Calculated properties

## tetragonal TiMoRu₃Ir₃ intermetallic (space group P4mm)
r²SCAN results
density ρ: 14.96 g/cc
mean nearest-neighbour distance: 2.687 Å
lattice parameter a: 3.851 Å
cell parameter along the c axis: 7.663 Å
average distance from the Ir site to its 12 nearest neighbors: 2.721 Å

## orthorhombic PdRb₂F₂Br₂ (space group Pmm2)
r²SCAN results
density ρ: 4.066 g/cc
mean nearest-neighbour distance: 2.398 Å
lattice parameter a: 4.001 Å
b-axis lattice constant: 6.986 Å
cell parameter along the c axis: 6.943 Å
mean radius of the first coordination shell around the bromine site: 2.392 Å

## tetragonal ScIrGa₅ intermetallic (space group P4/mmm)
r²SCAN results
density ρ: 8.185 g/cc
mean nearest-neighbour distance: 2.621 Å
lattice parameter a: 4.234 Å
cell parameter along the c axis: 6.631 Å
average distance from the Ir site to its 8 nearest neighbors: 2.518 Å

## RbCO3 (space group R-3c)
r²SCAN results
density ρ: 2.396 g/cc
mean nearest-neighbour distance: 1.595 Å
lattice parameter a: 5.751 Å
average distance from the Rb site to its 6 nearest neighbors: 2.905 Å

## 3R-MoS₂ (space group R3m)
r2SCAN+rVV10 results
density ρ: 4.909 g/cc
mean nearest-neighbour distance: 2.404 Å
lattice parameter a: 3.175 Å
cell parameter along the c axis: 18.61 Å
average distance from the S site to its 3 nearest neighbors: 2.404 Å
expt.: density = 5.0098 g/cm³ (3R, single crystal), a = 3.16, c = 18.45 Å (rhombohedral)

## monoclinic copper yttrium aluminum oxide (Cu₃YAl₂O₆) (space group C2/m)
HSE results
density ρ: 5.141 g/cc
mean nearest-neighbour distance: 1.897 Å
lattice parameter a: 5.308 Å
b-axis lattice constant: 9.203 Å
cell parameter along the c axis: 5.946 Å
angle between the a and c axes of the conventional cell: 107.2 degrees

## orthorhombic Nb₆MoW₅ intermetallic (space group Imm2)
r²SCAN results
density ρ: 13.01 g/cc
mean nearest-neighbour distance: 2.782 Å
lattice parameter a: 4.561 Å
b-axis lattice constant: 13.65 Å
cell parameter along the c axis: 6.446 Å
average distance between W and its 8 nearest neighbours: 2.791 Å

## monoclinic ordered AlSb₀.₇₅As₀.₂₅ (space group P2₁)
r²SCAN results
density ρ: 4.468 g/cc
mean nearest-neighbour distance: 2.563 Å
lattice parameter a: 7.413 Å
b-axis lattice constant: 7.413 Å
cell parameter along the c axis: 7.414 Å
angle between the a and c axes of the conventional cell: 90.05 degrees

## monoclinic ordered In₀.₂₅Ga₀.₅Al₀.₂₅P₀.₅As₀.₅ (space group Cm)
HSE results
density ρ: 4.467 g/cc
mean nearest-neighbour distance: 2.419 Å
lattice parameter a: 13.33 Å
b-axis lattice constant: 4.007 Å
cell parameter along the c axis: 6.966 Å
angle between the a and c axes of the conventional cell: 100.0 degrees

## NaRa2O6Br (space group Fm-3m)
r²SCAN results
density ρ: 7.404 g/cc
mean nearest-neighbour distance: 2.095 Å
lattice parameter a: 8.358 Å
average distance from the Br site to its 6 nearest neighbors: 1.806 Å

## Mn7S3Te4 (space group Imm2)
r²SCAN results
remark: not the ground state
density ρ: 4.251 g/cc
mean nearest-neighbour distance: 2.571 Å
lattice parameter a: 4.273 Å
b-axis lattice constant: 30.60 Å
cell parameter along the c axis: 5.922 Å
average distance from the Mn site to its 4 nearest neighbors: 2.630 Å

## rhombohedral Ti₂Ru₃Ni intermetallic (space group R3̄m)
r²SCAN results
density ρ: 8.812 g/cc
mean nearest-neighbour distance: 2.588 Å
lattice parameter a: 5.020 Å
cell parameter along the c axis: 11.86 Å
average distance from the Ti site to its 16 nearest neighbors: 2.941 Å

## monoclinic TlWOI₃Br (space group Cm)
r2SCAN+rVV10 results
density ρ: 6.901 g/cc
mean nearest-neighbour distance: 2.544 Å
lattice parameter a: 14.01 Å
b-axis lattice constant: 3.803 Å
cell parameter along the c axis: 8.221 Å
angle between the a and c axes of the conventional cell: 108.1 degrees

## VNi2 (space group I4/mmm)
r²SCAN results
density ρ: 8.256 g/cc
mean nearest-neighbour distance: 2.449 Å
average distance between V and its 10 nearest neighbours: 2.472 Å

## tetragonal AlAgSiSe₄ (space group I4̄)
r²SCAN results
density ρ: 4.588 g/cc
mean nearest-neighbour distance: 2.361 Å
lattice parameter a: 5.822 Å
cell parameter along the c axis: 10.23 Å
average distance from the Se site to its 3 nearest neighbors: 2.455 Å

## orthorhombic VWSiGe₃ (space group Amm2)
r²SCAN results
density ρ: 9.268 g/cc
mean nearest-neighbour distance: 2.631 Å
lattice parameter a: 4.609 Å
b-axis lattice constant: 4.625 Å
cell parameter along the c axis: 8.083 Å
average distance from the V site to its 10 nearest neighbors: 2.670 Å

## monoclinic ordered MgZr₁.₅Ti₀.₅O₅ (space group Cm)
HSE results
density ρ: 4.275 g/cc
mean nearest-neighbour distance: 1.976 Å
lattice parameter a: 10.19 Å
b-axis lattice constant: 3.918 Å
cell parameter along the c axis: 10.32 Å
angle between the a and c axes of the conventional cell: 91.15 degrees

## CdSe (space group Fm-3m), +2% biaxial strain in the (001) plane
GGA-PBEsol results
density ρ: 6.949 g/cc
mean nearest-neighbour distance: 2.776 Å
minimum distance from Cd to its nearest neighbors: 2.776 Å
d_max from Cd to its first coordination shell: 2.870 Å
strain component in the direction normal to (001): -1.340 %
expt.: unstrained CdSe (P63mc): density = 5.74 g/cm³ (300 K)

## triclinic ordered Ba₁.₅Sr₀.₅N₂Cl (space group P1)
r²SCAN results
density ρ: 4.585 g/cc
mean nearest-neighbour distance: 2.149 Å
lattice parameter a: 4.247 Å
b-axis lattice constant: 7.106 Å
cell parameter along the c axis: 7.973 Å
average distance from the Cl site to its 6 nearest neighbors: 3.269 Å

## orthorhombic aluminum hafnium nitride (Al₂HfN) (space group Immm)
r²SCAN results
density ρ: 7.215 g/cc
mean nearest-neighbour distance: 2.101 Å
lattice parameter a: 3.063 Å
b-axis lattice constant: 4.401 Å
cell parameter along the c axis: 8.417 Å
average distance from the Al site to its 2 nearest neighbors: 2.068 Å

## tetragonal MgYZn₂Pb intermetallic (space group I4̄m2)
r²SCAN results
density ρ: 6.952 g/cc
mean nearest-neighbour distance: 2.691 Å
lattice parameter a: 4.293 Å
cell parameter along the c axis: 11.69 Å
average distance from the Pb site to its 8 nearest neighbors: 2.906 Å

## cubic W₃Sn intermetallic (space group Pm3̄n)
r²SCAN results
density ρ: 16.68 g/cc
mean nearest-neighbour distance: 2.631 Å
lattice parameter a: 5.110 Å
average distance from the W site to its 14 nearest neighbors: 2.970 Å

## rhombohedral rubidium gallium indium chloride (RbGaIn₂Cl₆) (space group R3)
GGA-PBEsol results
density ρ: 3.312 g/cc
mean nearest-neighbour distance: 2.588 Å
lattice parameter a: 7.621 Å
cell parameter along the c axis: 17.87 Å
average distance from the Ga site to its 6 nearest neighbors: 2.379 Å

## rhombohedral ordered Na₀.₅Cs₀.₅SrCl₃ (space group R3)
r²SCAN results
density ρ: 2.728 g/cc
mean nearest-neighbour distance: 2.922 Å
lattice parameter a: 7.598 Å
cell parameter along the c axis: 19.86 Å
average distance from the Cs site to its 6 nearest neighbors: 3.574 Å